Simulation summary

Sr3CaN2H2 [R-3m] was studied in DFT (r2SCAN), where its bulk modulus equals 49 GPa.
Within MACE-MPA-0+D3(BJ) (machine-learned potential), Bi2S2Se [R-3m] is found to have a bulk modulus of 28 GPa.
Within MACE-MPA-0+D3(BJ) (machine-learned potential), Sc8Se6Te3S3 [P2/m] is found to have a bulk modulus of 32 GPa.
Within PET-OMAD-S (machine-learned potential), ZrAgAl [I4mm] is found to have a bulk modulus of 107 GPa.
TiV3Mo4Pd4 [I4mm] was studied in SevenNet-0 (machine-learned potential), where its bulk modulus equals 170 GPa.
Within MACE-MPA-0 (machine-learned potential), Mn3NiSn8 [P422] (remark: not the ground state) is found to have a bulk modulus of 56 GPa.
Sc2Ta5VRu8 [I4/mmm] was studied in PET-OMat-S (machine-learned potential), where its bulk modulus equals 217 GPa.
Within MACE-MPA-0 (machine-learned potential), CsLi3TaNb3S12 [R-3] is found to have a bulk modulus of 58 GPa.
Fe2PdNi2 [P4/mbm] was studied in MACE-MPA-0 (machine-learned potential), where its bulk modulus equals 164 GPa.
Within SevenNet-l3i5 (machine-learned potential), LaZnGe2 [Cmcm] is found to have a bulk modulus of 73 GPa.
Nb3W6Ta2Mo [Immm] was studied in DFT (r2SCAN), where its bulk modulus equals 259 GPa.
Sr2SbBr [I4_1/amd] was studied in DFT (r2SCAN), where its bulk modulus equals 26 GPa.
MnNb5Ge2 [P-4m2] was studied in DFT (r2SCAN) (remark: doubtful: a missing or small moment may come from starting with too little spin, or none), where its bulk modulus equals 191 GPa.
Within DFT-PBEsol, BaIn2Ir4Sn4 [I-42m] is found to have a bulk modulus of 124 GPa.
Within DFT (r2SCAN), CaEuFe4Si4 [Cmmm] (remark: doubtful: it relaxed to a cell whose proportions differ from the given one's by over 8%) is found to have a bulk modulus of 100 GPa.
RuIr3S8 [R-3] was studied in DFT-PBEsol, where its bulk modulus equals 189 GPa.
BaSr3Cd4Sb4Br4 [Pm] was studied in PET-MAD-S 1.6 (machine-learned potential), where its bulk modulus equals 24 GPa.
Within PET-OMat-S (machine-learned potential), Mg6SSe5 [C2/m] is found to have a bulk modulus of 65 GPa.
HfZr3Ti4As4 [Amm2] was studied in DFT (r2SCAN), where its bulk modulus equals 146 GPa.
MgAg3Ga3 [R-3] was studied in PET-OMat-S (machine-learned potential), where its bulk modulus equals 57 GPa.
Ni6AuAg3InSn [P3m1] was studied in DFT-PBEsol, where its bulk modulus equals 131 GPa.
Within DFT-PBEsol, YPtGa4 [Cmcm] is found to have a bulk modulus of 102 GPa.
W7Cr6 [R-3m] was studied in MACE-MPA-0 (machine-learned potential), where its bulk modulus equals 266 GPa.
Within hybrid DFT (HSE06), NbVW2 [F-43m] is found to have a bulk modulus of 259 GPa.